DFT results

Cd₄Zn₂MgO₇ [Imm2]
functional: PBEsol
transverse speed of sound in a polycrystal: 2.014 km/s
elastic Debye temperature: 281.1 K

La4Ni3Ir [Pm]
functional: PET-OMat-S (machine-learned potential)
transverse speed of sound in a polycrystal: 1.246 km/s
elastic Debye temperature: 138.9 K

Sn₂Ag₄SeS₃Te₂ [P1]
functional: SevenNet-0+D3(BJ) (machine-learned potential)
transverse speed of sound in a polycrystal: 0.909 km/s
elastic Debye temperature: 102.4 K

Al₃Ir₃Zr₂HfMg₃ [Imm2]
functional: PET-OMAD-S (machine-learned potential)
transverse speed of sound in a polycrystal: 2.296 km/s
elastic Debye temperature: 302.3 K

AgAuCs₄As₂ [C2/m]
functional: PBEsol
transverse speed of sound in a polycrystal: 1.076 km/s
elastic Debye temperature: 110.1 K

Li₄K₂PSb [Pmm2]
functional: PBEsol
transverse speed of sound in a polycrystal: 2.369 km/s
elastic Debye temperature: 271.1 K

ZnBe₂MgSeS₃ [Cm]
functional: PET-OMat-S (machine-learned potential)
transverse speed of sound in a polycrystal: 3.382 km/s
elastic Debye temperature: 423.4 K

BAl₄As₄Sb [Imm2]
functional: PBEsol
transverse speed of sound in a polycrystal: 3.130 km/s
elastic Debye temperature: 370.2 K